{"formula": "dinickel boride", "sg": "Fm-3m, No. 225", "case": "(110) surface, 8.5 Å thick layer", "xc": "DFT-LDA", "density of states within about 0.2 eV of the Fermi level [states/eV per atom]": 0.405}